Computed values

Cr3B7O13I [F-43c] | r2SCAN+U | electron effective mass for density of states calculations 21 m_0 | Nc at room temperature 2.4e+21 cm^-3 | E(next same-spin CB) − E(lowest CB) 0.00 eV | hole effective mass 3.9 m_0 | effective hole mass for density of states calculations 3.6 m_0 | valence band effective density of states Nv at room temperature 1.7e+20 cm^-3
Li3Rh2PuS6 [C2/m] | r2SCAN meta-GGA | electron effective mass for density of states calculations 3.1 m_0 | Nc at room temperature 1.3e+20 cm^-3 | E(next same-spin CB) − E(lowest CB) 0.00 eV | hole effective mass 6.1 m_0 | effective hole mass for density of states calculations 7.3 m_0 | valence band effective density of states Nv at room temperature 4.9e+20 cm^-3